* reaction of [MoO<sub>4</sub>]²⁻ with H<sub>4</sub>SiO<sub>4</sub> in water to give [MoO<sub>3</sub>(H<sub>2</sub>SiO<sub>4</sub>)]²⁻ and H<sub>2</sub>O, ligand, in any protonation state: silicate: PBE0-D3(BJ)/SMD//B3LYP-D4 with no outer waters (remark: not checked against measurements, and ωB97M-V/SMD's mean absolute error on binding constants is 8.1 log units) log K<sub>eq</sub> at 25 °C -3.5
* reaction [TiO(H<sub>2</sub>O)<sub>5</sub>]²⁺ + C<sub>3</sub>H<sub>4</sub>O<sub>4</sub> ⇌ [TiO(C<sub>3</sub>H<sub>4</sub>O<sub>4</sub>)(H<sub>2</sub>O)<sub>4</sub>]²⁺ + H<sub>2</sub>O in aqueous solution, ligand, in any protonation state: malonate: ωB97M-V/SMD//B3LYP-D4 with 12 explicit outer waters (remark: not checked against measurements, and ωB97M-V/SMD's mean absolute error on binding constants is 1.8 log units) log K<sub>eq</sub> at 25 °C 1.0, Δ<sub>r</sub>G° at 25 °C -5.5 kJ/mol
* reaction of [Ti(OH)<sub>4</sub>(H<sub>2</sub>O)<sub>2</sub>] with H⁺ and Br⁻ in water to give [TiBr(OH)<sub>3</sub>(H<sub>2</sub>O)<sub>2</sub>] and H<sub>2</sub>O: PBE0-D3(BJ)/SMD//B3LYP-D4 with 12 explicit outer waters (remark: not checked against measurements, and ωB97M-V/SMD's mean absolute error on binding constants is 1.8 log units) log K<sub>eq</sub> at 25 °C -2.0
* binding of neutral C<sub>6</sub>H<sub>8</sub>O<sub>7</sub> to [WO<sub>2</sub>(OH)<sub>2</sub>(H<sub>2</sub>O)<sub>2</sub>] in water yielding [WO(C<sub>6</sub>H<sub>6</sub>O<sub>7</sub>)(OH)<sub>2</sub>] and 3 H<sub>2</sub>O, ligand, in any protonation state: citrate: PBE0-D3(BJ)/SMD//B3LYP-D4 with no outer waters (remark: not checked against measurements, and ωB97M-V/SMD's mean absolute error on binding constants is 8.1 log units) log K<sub>eq</sub> at 25 °C 8.8
* the aqueous equilibrium [NbO(OH)3(H2O)2] + C3H4O4 ⇌ [NbO(C3H2O4)(OH)(H2O)2] + 2 H2O, ligand, in any protonation state: malonate: r²SCAN-D4/SMD//B3LYP-D4 with no outer waters (remark: not checked against measurements, and ωB97M-V/SMD's mean absolute error on binding constants is 8.1 log units) log K<sub>eq</sub> at 25 °C 3.8
* the aqueous equilibrium [MoO(OH)3(H2O)] + HF ⇌ [MoOF(OH)2(H2O)2]: ωB97M-V/SMD//B3LYP-D4 with 12 explicit outer waters (remark: not checked against measurements, and ωB97M-V/SMD's mean absolute error on binding constants is 1.8 log units) log K<sub>eq</sub> at 25 °C 5.7, Δ<sub>r</sub>G° at 25 °C -32.8 kJ/mol
* aqueous-phase association [MoO<sub>2</sub>(OH)<sub>2</sub>(H<sub>2</sub>O)] + H<sub>4</sub>SiO<sub>4</sub> ⇌ [MoO<sub>2</sub>(H<sub>3</sub>SiO<sub>4</sub>)(OH)(H<sub>2</sub>O)<sub>2</sub>], ligand, in any protonation state: silicate: PBE0-D3(BJ)/SMD//B3LYP-D4 with no outer waters (remark: not checked against measurements, and ωB97M-V/SMD's mean absolute error on binding constants is 8.1 log units) log K<sub>eq</sub> at 25 °C -1.1
* solution-phase equilibrium C<sub>4</sub>H<sub>6</sub>O<sub>6</sub> + [Hf(OH)<sub>2</sub>(H<sub>2</sub>O)<sub>6</sub>]²⁺ ⇌ [Hf(C<sub>4</sub>H<sub>4</sub>O<sub>6</sub>)(H<sub>2</sub>O)<sub>6</sub>]²⁺ + 2 H<sub>2</sub>O (solvent: water), ligand, in any protonation state: L-tartrate: PBE0-D3(BJ)/SMD//B3LYP-D4 with 12 explicit outer waters (remark: not checked against measurements, and ωB97M-V/SMD's mean absolute error on binding constants is 1.8 log units) log K<sub>eq</sub> at 25 °C 9.5
* aqueous-phase association [RuO<sub>2</sub>F<sub>2</sub>(H<sub>2</sub>O)] + HF ⇌ [RuOF<sub>3</sub>(OH)(H<sub>2</sub>O)]: ωB97M-V/SMD//B3LYP-D4 with no outer waters (remark: not checked against measurements, and ωB97M-V/SMD's mean absolute error on binding constants is 8.1 log units) log K<sub>eq</sub> at 25 °C -6.0, Δ<sub>r</sub>G° at 25 °C 34.1 kJ/mol
* ligand exchange [NbO(OH)₃(H₂O)₂] + HSO₄⁻ + H⁺ → [Nb(SO₄)(OH)₃(H₂O)₂] + H₂O in water, ligand, in any protonation state: sulfate: PBE0-D3(BJ)/SMD//B3LYP-D4 with 12 explicit outer waters (remark: not checked against measurements, and ωB97M-V/SMD's mean absolute error on binding constants is 1.8 log units) log K<sub>eq</sub> at 25 °C 4.7
* aqueous equilibrium [SiO(OH)3]⁻ + C2H5NO2 ⇌ [Si(C2H4NO2)(OH)4]⁻, ligand, in any protonation state: glycinate: LC-ωPBE-D3(BJ)/SMD//B3LYP-D4 with no outer waters (remark: not checked against measurements, and ωB97M-V/SMD's mean absolute error on binding constants is 8.1 log units) log K<sub>eq</sub> at 25 °C -1.0
* the aqueous equilibrium [Sn(OH)6]²⁻ + H2O2 ⇌ [Sn(HO2)(OH)5]²⁻ + H2O, ligand, in any protonation state: peroxide: r²SCAN-D4/SMD//B3LYP-D4 with no outer waters (remark: not checked against measurements, and ωB97M-V/SMD's mean absolute error on binding constants is 8.1 log units) log K<sub>eq</sub> at 25 °C 3.3
* reaction [Ti(C<sub>2</sub>H<sub>3</sub>O<sub>2</sub>)(OH)<sub>3</sub>(H<sub>2</sub>O)] + C<sub>2</sub>H<sub>4</sub>O<sub>2</sub> ⇌ [TiO(C<sub>2</sub>H<sub>3</sub>O<sub>2</sub>)<sub>2</sub>(H<sub>2</sub>O)<sub>2</sub>] + H<sub>2</sub>O in aqueous solution, ligand, in any protonation state: acetate: PBE0-D3(BJ)/SMD//B3LYP-D4 with no outer waters (remark: not checked against measurements, and ωB97M-V/SMD's mean absolute error on binding constants is 8.1 log units) log K<sub>eq</sub> at 25 °C 0.5
* reaction [Ge(OH)<sub>4</sub>] + C<sub>6</sub>H<sub>6</sub>O<sub>2</sub> ⇌ [Ge(C<sub>6</sub>H<sub>4</sub>O<sub>2</sub>)(OH)<sub>2</sub>(H<sub>2</sub>O)] + H<sub>2</sub>O in aqueous solution, ligand, in any protonation state: catecholate: ωB97M-V/SMD//B3LYP-D4 with 12 explicit outer waters plus a DLPNO-CCSD(T) correction found without them (remark: not checked against measurements, and ωB97M-V/SMD's mean absolute error on binding constants is 1.8 log units) log K<sub>eq</sub> at 25 °C -0.8
* binding of neutral C<sub>2</sub>H<sub>4</sub>O<sub>2</sub> to [Zr(C<sub>2</sub>H<sub>3</sub>O<sub>2</sub>)(OH)<sub>3</sub>(H<sub>2</sub>O)<sub>2</sub>] in water yielding [Zr(C<sub>2</sub>H<sub>3</sub>O<sub>2</sub>)<sub>2</sub>(OH)<sub>2</sub>(H<sub>2</sub>O)] and 2 H<sub>2</sub>O, ligand, in any protonation state: acetate: ωB97M-V/SMD//B3LYP-D4 with no outer waters (remark: not checked against measurements, and ωB97M-V/SMD's mean absolute error on binding constants is 8.1 log units) log K<sub>eq</sub> at 25 °C 4.4, Δ<sub>r</sub>G° at 25 °C -25.3 kJ/mol
* reaction [MoO<sub>2</sub>(OH)<sub>2</sub>(H<sub>2</sub>O)] + C<sub>2</sub>H<sub>5</sub>NO<sub>2</sub> ⇌ [MoO<sub>2</sub>(C<sub>2</sub>H<sub>4</sub>NO<sub>2</sub>)(OH)(H<sub>2</sub>O)] + H<sub>2</sub>O in aqueous solution, ligand, in any protonation state: glycinate: PBE0-D3(BJ)/SMD//B3LYP-D4 with 12 explicit outer waters (remark: not checked against measurements, and ωB97M-V/SMD's mean absolute error on binding constants is 1.8 log units) log K<sub>eq</sub> at 25 °C -0.3
* aqueous equilibrium [ZrF2(OH)2(H2O)2] + HF + H2O ⇌ [ZrF3(OH)(H2O)4]: ωB97M-V/SMD//B3LYP-D4 with 12 explicit outer waters (remark: not checked against measurements, and ωB97M-V/SMD's mean absolute error on binding constants is 1.8 log units) log K<sub>eq</sub> at 25 °C 7.0, Δ<sub>r</sub>G° at 25 °C -40.1 kJ/mol
* aqueous equilibrium [VOF(OH)2] + HF + H2O ⇌ [VOF2(OH)(H2O)2]: r²SCAN-D4/SMD//B3LYP-D4 with no outer waters (remark: not checked against measurements, and ωB97M-V/SMD's mean absolute error on binding constants is 8.1 log units) log K<sub>eq</sub> at 25 °C 3.9
* the aqueous equilibrium [Ti(OH)4(H2O)2] + HF ⇌ [TiF(OH)3(H2O)2] + H2O: DLPNO-CCSD(T)/CBS//B3LYP-D4 plus ωB97M-V/SMD solvation with no outer waters (remark: not checked against measurements, and ωB97M-V/SMD's mean absolute error on binding constants is 8.1 log units) log K<sub>eq</sub> at 25 °C 11.3
* ligand exchange [Hf(OH)<sub>4</sub>(H<sub>2</sub>O)<sub>2</sub>] + CH<sub>3</sub>O<sub>3</sub>S⁻ + H⁺ → [Hf(CH<sub>3</sub>O<sub>3</sub>S)(OH)<sub>3</sub>(H<sub>2</sub>O)<sub>2</sub>] + H<sub>2</sub>O in water, ligand, in any protonation state: methanesulfonate: ωB97M-V/C-PCM//B3LYP-D4 with no outer waters and a literature proton hydration energy (remark: not checked against measurements, and ωB97M-V/SMD's mean absolute error on binding constants is 8.1 log units) log K<sub>eq</sub> at 25 °C 7.6
* the aqueous equilibrium [TaO(OH)3(H2O)2] + H2O2 ⇌ [Ta(O2)(OH)3(H2O)2] + H2O, ligand, in any protonation state: peroxide: r²SCAN-D4/SMD//B3LYP-D4 with no outer waters (remark: not checked against measurements, and ωB97M-V/SMD's mean absolute error on binding constants is 8.1 log units) log K<sub>eq</sub> at 25 °C 8.1
* aqueous ligand substitution [SbF<sub>5</sub>(OH)]⁻ + HF → [SbF<sub>6</sub>]⁻ + H<sub>2</sub>O: ωB97M-V/SMD//B3LYP-D4 with 12 explicit outer waters (remark: not checked against measurements, and ωB97M-V/SMD's mean absolute error on binding constants is 1.8 log units) log K<sub>eq</sub> at 25 °C -1.9, Δ<sub>r</sub>G° at 25 °C 10.9 kJ/mol